With PBE0-D3(BJ)/SMD//B3LYP-D4, we obtain for Si–O bond cleavage by aqueous H2F3⁻ in the low-k organosilicate cluster model Si(CH3)2(OH)-OSi(OH)3 (associative pathway, 3 additional explicit waters, etchant concentration 1 mol/L) (remark: this method missed its lab check) a Gibbs free energy of association of the separated reactants into the reactant complex at 25 °C of -6.8 kJ mol⁻¹, a relative Gibbs energy of TS1 (Si-F bond forming and H transfer, 25 °C, separated reactants taken as zero) of 72.7 kJ mol⁻¹, a Gibbs energy of the addition intermediate at 25 °C measured from the isolated reactants of 68.4 kJ mol⁻¹, a Gibbs free energy of TS2 (Si–O bond cleavage) relative to the separated reactants at 25 °C of 72.0 kJ mol⁻¹ and a Gibbs energy ΔG of the post-reactive complex relative to the reactants at infinite separation (25 °C) of -3.1 kJ mol⁻¹.

With LC-ωPBE-D3(BJ)/SMD//B3LYP-D4, we obtain for the aqueous oxidation of the Si-B bond of SiH2(OH)-BH3⁻ (a cluster model of boron-doped silicon) by H2O2 with HCl (3 more explicit waters, c(etchant) = 1 mol/L, etchant preassembled, oxidation in one step) (remark: this method missed its lab check) a Gibbs free energy of association of the separated reactants into the reactant complex at 25 °C of 4.3 kJ mol⁻¹, a TS free energy vs. isolated reactants (Si-O and B-O made, Si-B and O-O broken, with H transfer) at 25 °C of 131.8 kJ mol⁻¹ and a Gibbs energy ΔG of the post-reactive complex relative to the reactants at infinite separation (25 °C) of -488.3 kJ mol⁻¹.